compound, system, method, shortest O-Hf bond length between adsorbate and surface [Å], shortest Si-O bond length between adsorbate and surface [Å], smallest H-acceptor separation among surface-donated O-H···O hydrogen bonds [Å], largest change in Si-O bond length on adsorption [Å], largest change in C-O bond length on adsorption [Å]
"Si(OEt)4 adsorbed on hydroxylated monoclinic HfO2(001), with 7.6 bridging OH per nm²", "undissociated, 0.95 molecules/nm²", r²SCAN+rVV10, 2.21, 1.74, 1.66, 0.185, -0.017